{"formula": "CoPtRu₂Si₄", "sg": "No. 6", "xc": "DFT (PBE)", "average Co-site bond length (6 nearest neighbors) [angstrom]": 2.365}
{"formula": "CoVAsO6", "sg": "Cc", "xc": "DFT (PBEsol)", "average Co-site bond length (6 nearest neighbors) [angstrom]": 2.030}
{"formula": "CoCaCl₅", "sg": "No. 15", "xc": "DFT (PBEsol)", "average Co-site bond length (6 nearest neighbors) [angstrom]": 2.247}